Ba3RuH6O in P4/mbm by r2SCAN meta-GGA → net spin moment 0.00 μB per atom